DFT results

- NiSi2 [Fm-3m], (111) surface, 9.4 Å film: WC (remark: doubtful: it includes the strain energy of another functional's geometry) E_surf 1.19 J m⁻²
- ZnSiS3 [Cc]: MACE-MPA-0 (machine-learned potential) volume 21.6 Å³/atom